Task: estimate the r²SCAN result for RbHf2NbN4 (space group P63mc).
Answer: theoretical band-gap energy 0.00 eV

Q: What does HSE06 give for tetragonal Cs2MgBr4 (space group I4/mmm)?
A: The theoretical band-gap energy is 5.00 eV.

Q: What does HSE06 give for monoclinic Al3AsP2 (space group Cc)?
A: The theoretical band-gap energy is 2.16 eV.

Q: What does r²SCAN give for ZnGa2AlGeN5 (space group P1)?
A: The theoretical band-gap energy is 2.06 eV.

Task: estimate the HSE06 result for monoclinic CsNaGe2O5 (space group P21/c).
Answer: theoretical band-gap energy 4.92 eV

Task: estimate the HSE06 result for trigonal KZr2N3 (space group P-3m1).
Answer: theoretical band-gap energy 2.69 eV

Task: estimate the GW (G₀W₀@r2SCAN) result for orthorhombic Cs2LiGaAs2 (space group Ibam) (start: r²SCAN).
Answer: theoretical band-gap energy 2.07 eV

Task: estimate the HSE06 result for orthorhombic BiAlO3 (space group Pmc21).
Answer: theoretical band-gap energy 3.13 eV

Q: What does HSE06 give for triclinic SrLa5W2O12Cl5 (space group P-1)?
A: The theoretical band-gap energy is 4.59 eV.

Q: What does HSE06 give for CsBiO3 (space group P63/mmc)?
A: The theoretical band-gap energy is 2.80 eV.

Q: What does HSEsol give for Ba2MgS3 (space group Pnma)?
A: The theoretical band-gap energy is 3.08 eV.

Q: What does r²SCAN give for monoclinic LuZnBe(PO4)F4 (space group Cm)?
A: The theoretical band-gap energy is 5.25 eV.